Calculated properties

[optB86b-vdW] Cs2Hg6S7 (#102): energy of formation = -0.46 eV/atom
[vdW-DF3-opt2] europium oxysulfate (#15): energy of formation = -2.55 eV/atom
[vdW-DF3-opt2] Nd3Ga3Ge2O10S3 (#190): energy of formation = -2.27 eV/atom
[vdW-DF3-opt2] potassium triborate (#14): energy of formation = -2.55 eV/atom; vs observed: KB3O5 (phase not stated): formation enthalpy -2.6679 eV/atom (polycrystal, 298 K, solution calorimetry)
[optB88-vdW] pyrite-type osmium disulfide (#205): energy of formation = -0.45 eV/atom; vs observed: formation enthalpy -34.9 kcal/mol (298 K)
[r2SCANh] Nowotny–Juza lithium zinc phosphide: energy of formation = -0.68 eV/atom
[PBE0] α-AgGaO2 (R-3m): energy of formation = -1.30 eV/atom
[HSE06+D3] cooperite (platinum(II) sulfide): energy of formation = -0.57 eV/atom; vs observed: formation enthalpy -83.1 kJ/mol (cooperite (B17), 298 K)